Calculated properties

Compound & System & Functional & Remark & Result \\
\hline
amorphous Al2O3 with 7.2 OH per nm² & MoO2Cl2 adsorbed on a full inhibitor layer of dichlorodimethylsilane (bound by SiMe2Cl2 + H* → SiC2H6Cl* + HCl; 3.6 per nm²), 1.11 nm² cell & transition-state theory on HSE06-D3(BJ)//r2SCAN+rVV10 & not checked against measurements; one patch of a glass that a learned potential made; the slab has a lower form; with estimated vibrations & log10 k_des (k_des in s⁻¹) for desorption of the intact molecule at 250 °C 12.6 \\
Zn in place of one Si atom 0.4 Å below the Sc-terminated ScSi(010) surface & axes c < a < b & RPBE on rescaled rev-vdW-DF2 geometries & the same calculation in rev-vdW-DF2 missed its lab check on pure metals; reference state: run without spin, though it may be magnetic & energy change on moving the impurity to this site from an equivalent site 5.4 Å below the surface -0.28 eV \\